crystal	space group	case	method	result
Rb$_{2}$Li$_{2}$CaZnSe$_{4}$	C222, #21	+2.25% shear deformation between [010] and [001]	PBEsol	lowest optical phonon at the zone centre (negative if imaginary) 44.52 cm⁻¹; mean electronic relative permittivity 4.535; long-wavelength refractive index (mean over directions) 2.130
ScCu$_{4}$In	F$\bar{4}$3m, #216	uniaxially strained by +2.4% along [001], zero transverse strain	HSE06	lowest optical phonon at the zone centre (negative if imaginary) 96.94 cm⁻¹